{"formula": "rhombohedral Bi2Te3", "sg": "R-3m", "case": "As on Bi's site", "xc": "hybrid DFT (HSE06)", "distance from the As atom to its nearest neighbour, Te (charge 0) [Å]": 2.73, "displacement of the As atom from the lattice site (charge 0) [Å]": 0.06}
{"formula": "rhombohedral Sb2Te3", "sg": "R-3m", "case": "As on Sb's site", "xc": "DD-RSH-CAM", "distance from the As atom to its nearest neighbour, Te (charge 0) [Å]": 2.78, "displacement of the As atom from the lattice site (charge 0) [Å]": 0.03}